Calculated properties

| crystal | space group | functional | formation energy from the elements [eV atom⁻¹] |
|---|---|---|---|
| tetragonal HfAgCu intermetallic | P4/nmm | TPSS | 0.0 |